Q: What does HSE03 give for the (10-10) face of kotulskite (palladium monotelluride) (space group P6_3/mmc, hexagonal) (14.4 Å film)?
A: The density of states within about 0.2 eV of the Fermi energy is 0.370 states/eV per atom.